Computed values

| Crystal | Space group | Case | Theory | d_NN(Pd) at the dislocation core, q = 0 [Å] | Löwdin atomic charge of Pd at the dislocation core (defect charge state 0) [e] | Separation between the most favourable binding site and the centre of the dislocation core in charge state 0 [Å] | Excess Voronoi cell volume in the defect-free core at its preferred segregation site (charge state 0) [%] |
|---|---|---|---|---|---|---|---|
| cubic elemental silicon | Fd-3m | Pd interstitial at the perfect screw (0°) dislocation, Burgers vector 1/2⟨110⟩, line along ⟨110⟩, core structure: glide set, reconstructed with a double period, one defect per 15.4 Å of line | r²SCAN | 2.36 | 0.34 | 0.8 | 4.7 |